DFT (r2SCAN) run on Mg2Cu3P [P63/mmc], (10-10) surface, 4.3 Å film finished: mean distance to the nearest neighbour = 2.513 Å, distance between the film's outermost nuclei = 2.942 Å, shortest distance between two atoms = 2.379 Å
EAM (force field) run on tetragonal Pt1 Ta5 W4 [P4/mmm] finished: bulk modulus = 228 GPa